Simulation summary

When OSSr2 (P4/mmm) is calculated with DFT (PBEsol) (remark: doubtful: the cell and its end members may not have kept one structure), the mixing energy relative to SrO and SrS in the Fm-3m structure is 238.3 meV atom⁻¹.